Simulation summary

Task: estimate the LDA result for wurtzite AlN with Si on 6.25% of the cation sites and compensating vacancies on 2.08% of the cation sites ((0001) film at 0% biaxial strain, one quasi-random Al44Si3N48 cell) (remark: the same calculation in r2SCAN+rVV10 missed its lab check).
Answer: electromechanical coupling coefficient k_t² 8.2 %

Task: estimate the PBEsol result for Mg and Ti co-doped wurtzite AlN (8.33% and 8.33% of cation sites, respectively) (fully relaxed Al40Mg4Ti4N48 supercell, one special quasi-random structure) (remark: the same calculation in r2SCAN+rVV10 missed its lab check).
Answer: electromechanical coupling coefficient k_t² 11.1 %

Task: estimate the PBEsol result for wurtzite AlN with Zn on 16.7% of the cation sites and Hf on 16.7% of the cation sites ((0001) film at -1% biaxial strain, one quasi-random Al32Zn8Hf8N48 cell) (remark: the same calculation in r2SCAN+rVV10 missed its lab check).
Answer: electromechanical coupling coefficient k_t² 10.7 %

Task: estimate the r2SCAN+rVV10 result for wurtzite GaN with Sc on 20.8% of the cation sites (stress-free, one quasi-random Ga38Sc10N48 cell) (remark: not checked against measurements).
Answer: electromechanical coupling coefficient k_t² 5.3 %

Q: What does LDA give for Y-doped wurtzite AlN with Y on 8.33% of cation sites ((0001)-oriented film at -1% biaxial strain, single Al44Y4N48 special quasirandom structure) (remark: the same calculation in r2SCAN+rVV10 missed its lab check)?
A: The electromechanical coupling coefficient k_t² is 8.1 %.

Task: estimate the HSE06 result for wurtzite GaN with Be on 8.33% of the cation sites and Sn on 8.33% of the cation sites (stress-free, one quasi-random Ga40Be4Sn4N48 cell) (remark: not checked against measurements).
Answer: electromechanical coupling coefficient k_t² 1.6 %

Task: estimate the HSE06 result for wurtzite AlN with Cr on 25% of the cation sites (stress-free, one quasi-random Al36Cr12N48 cell) (remark: the same calculation in r2SCAN+rVV10 missed its lab check).
Answer: electromechanical coupling coefficient k_t² 16.3 %

Task: estimate the r2SCAN result for wurtzite GaN with Sc on 25% of the cation sites ((0001) film at 0% biaxial strain, one quasi-random Ga36Sc12N48 cell) (remark: not checked against measurements).
Answer: electromechanical coupling coefficient k_t² 6.4 %

Task: estimate the r2SCAN+rVV10 result for hexagonal wurtzite AlN with a cation-site Si fraction of 2.08% and an anion-site C fraction of 2.08% (fully relaxed Al47SiCN47 supercell, one special quasi-random structure) (remark: this method missed its lab check).
Answer: electromechanical coupling coefficient k_t² 6.7 %

Q: What does HSE06 give for Mg and Zr co-doped wurtzite GaN (4.17% and 4.17% of cation sites, respectively) (fully relaxed Ga44Mg2Zr2N48 supercell, one special quasi-random structure) (remark: not checked against measurements)?
A: The electromechanical coupling coefficient k_t² is 2.5 %.

Q: What does HSE06 give for hexagonal wurtzite GaN with a cation-site Mg fraction of 8.33% and an anion-site O fraction of 8.33% (fully relaxed Ga44Mg4N44O4 supercell, one special quasi-random structure) (remark: not checked against measurements)?
A: The electromechanical coupling coefficient k_t² is 2.1 %.

Q: What does HSE06 give for wurtzite AlN with Nd on 4.17% of the cation sites (stress-free, one quasi-random Al46Nd2N48 cell) (remark: the same calculation in r2SCAN+rVV10 missed its lab check)?
A: The electromechanical coupling coefficient k_t² is 7.1 %.

Task: estimate the r2SCAN+rVV10 result for wurtzite GaN with Sc on 33.3% of the cation sites ((0001) film at 0% biaxial strain, one quasi-random Ga32Sc16N48 cell) (remark: not checked against measurements).
Answer: electromechanical coupling coefficient k_t² 10.1 %

Q: What does r2SCAN give for wurtzite Al0.67Sc0.33N doped with Be on 18.8% of cation sites and charge-compensated by vacancies on 6.25% of the N sites (fully relaxed Al23Sc16Be9N45 supercell, one special quasi-random structure) (remark: the same calculation in r2SCAN+rVV10 missed its lab check)?
A: The electromechanical coupling coefficient k_t² is 22.7 %.

Q: What does PBEsol give for wurtzite GaN with Zn on 8.33% of the cation sites and Hf on 8.33% of the cation sites (stress-free, one quasi-random Ga40Zn4Hf4N48 cell) (remark: not checked against measurements)?
A: The electromechanical coupling coefficient k_t² is 3.5 %.

Task: estimate the r2SCAN+rVV10 result for Mg and Ge co-doped wurtzite AlN (4.17% and 4.17% of cation sites, respectively) (fully relaxed Al44Mg2Ge2N48 supercell, one special quasi-random structure) (remark: this method missed its lab check).
Answer: electromechanical coupling coefficient k_t² 6.7 %

Task: estimate the LDA result for wurtzite-phase AlN in which 12.5% of the cations are replaced by magnesium and 12.5% by hafnium, with the substituents filling neighboring basal cation layers one by one (Al36Mg6Hf6N48 periodic cell, no epitaxial constraint, relaxed lattice) (remark: the same calculation in r2SCAN+rVV10 missed its lab check).
Answer: electromechanical coupling coefficient k_t² 6.9 %

Task: estimate the HSE06 result for wurtzite GaN with Sr on 8.33% of the cation sites and Ge on 8.33% of the cation sites (stress-free, one quasi-random Ga40Sr4Ge4N48 cell) (remark: not checked against measurements).
Answer: electromechanical coupling coefficient k_t² 1.6 %

Q: What does r2SCAN give for In-doped wurtzite AlN with In on 8.33% of cation sites (fully relaxed Al44In4N48 supercell, one special quasi-random structure) (remark: the same calculation in r2SCAN+rVV10 missed its lab check)?
A: The electromechanical coupling coefficient k_t² is 5.9 %.

Q: What does r2SCAN give for Ca and Si co-doped wurtzite AlN (4.17% and 4.17% of cation sites, respectively) (fully relaxed Al44Ca2Si2N48 supercell, one special quasi-random structure) (remark: the same calculation in r2SCAN+rVV10 missed its lab check)?
A: The electromechanical coupling coefficient k_t² is 6.4 %.

Task: estimate the HSE06 result for Y-doped wurtzite GaN with Y on 50% of cation sites (fully relaxed Ga24Y24N48 supercell, one special quasi-random structure) (remark: not checked against measurements).
Answer: electromechanical coupling coefficient k_t² 20.4 %

Task: estimate the PBEsol result for wurtzite Al0.75Sc0.25N doped with Be on 12.5% of cation sites and charge-compensated by vacancies on 4.17% of the N sites (fully relaxed Al30Sc12Be6N46 supercell, one special quasi-random structure) (remark: the same calculation in r2SCAN+rVV10 missed its lab check; functionals disagree widely).
Answer: electromechanical coupling coefficient k_t² 20.2 %

Task: estimate the PBEsol result for Zn and Ti co-doped wurtzite AlN (16.7% and 16.7% of cation sites, respectively) ((0001)-oriented film at +3% biaxial strain, single Al32Zn8Ti8N48 special quasirandom structure) (remark: the same calculation in r2SCAN+rVV10 missed its lab check).
Answer: electromechanical coupling coefficient k_t² 23.8 %

Task: estimate the PBEsol result for Be and Zr co-doped wurtzite AlN (8.33% and 8.33% of cation sites, respectively) (fully relaxed Al40Be4Zr4N48 supercell, one special quasi-random structure) (remark: the same calculation in r2SCAN+rVV10 missed its lab check).
Answer: electromechanical coupling coefficient k_t² 11.5 %

Task: estimate the PBEsol result for wurtzite Al0.67Sc0.33N with La on 8.33% of the cation sites ((0001) film at +2% biaxial strain, one quasi-random Al28Sc16La4N48 cell) (remark: the same calculation in r2SCAN+rVV10 missed its lab check).
Answer: electromechanical coupling coefficient k_t² 28.0 %

Q: What does LDA give for Mg and Si co-doped wurtzite GaN (16.7% and 16.7% of cation sites, respectively) ((0001)-oriented film at -2% biaxial strain, single Ga32Mg8Si8N48 special quasirandom structure) (remark: not checked against measurements)?
A: The electromechanical coupling coefficient k_t² is 1.3 %.

Task: estimate the LDA result for Zn and Ti co-doped wurtzite AlN (8.33% and 8.33% of cation sites, respectively) ((0001)-oriented film at -2% biaxial strain, single Al40Zn4Ti4N48 special quasirandom structure) (remark: the same calculation in r2SCAN+rVV10 missed its lab check).
Answer: electromechanical coupling coefficient k_t² 5.2 %

Task: estimate the r2SCAN+rVV10 result for wurtzite AlN with B on 4.17% of the cation sites ((0001) film at -1% biaxial strain, one quasi-random Al46B2N48 cell) (remark: this method missed its lab check).
Answer: electromechanical coupling coefficient k_t² 4.6 %

Q: What does PBEsol give for Lu-doped wurtzite AlN with Lu on 8.33% of cation sites ((0001)-oriented film at -3% biaxial strain, single Al44Lu4N48 special quasirandom structure) (remark: the same calculation in r2SCAN+rVV10 missed its lab check)?
A: The electromechanical coupling coefficient k_t² is 3.6 %.

Task: estimate the LDA result for wurtzite GaN with Ca on 8.33% of the cation sites and Ti on 8.33% of the cation sites (stress-free, one quasi-random Ga40Ca4Ti4N48 cell) (remark: not checked against measurements).
Answer: electromechanical coupling coefficient k_t² 3.8 %

Task: estimate the LDA result for Sc-doped wurtzite AlN with Sc on 33.3% of cation sites ((0001)-oriented film at -3% biaxial strain, single Al32Sc16N48 special quasirandom structure) (remark: the same calculation in r2SCAN+rVV10 missed its lab check).
Answer: electromechanical coupling coefficient k_t² 9.0 %

Q: What does LDA give for Sr and Sn co-doped wurtzite AlN (8.33% and 8.33% of cation sites, respectively) (fully relaxed Al40Sr4Sn4N48 supercell, one special quasi-random structure) (remark: the same calculation in r2SCAN+rVV10 missed its lab check)?
A: The electromechanical coupling coefficient k_t² is 6.4 %.